With r2SCAN+rVV10, we obtain for Hf₂CaLi₂N₄ (0001) (R3̄m) a semi-local DFT ionization potential (IP) of 2.33 eV and a semi-local DFT electron affinity (EA) of 0.93 eV.